Computed values

S-covered TiN(100) at a coverage of 2.8 S atoms/nm², starting from the clean surface, 0.71 nm^2 surface supercell | r2SCAN+rVV10 (remark: a rebuilt layer, which a real surface needn't reach) | broken back-bond count per simulation cell: 2
Cl adsorbed on clean Au(100), coverage 3.0 nm⁻², 1.34 nm^2 surface supercell | r2SCAN+rVV10 | broken back-bond count per simulation cell: 0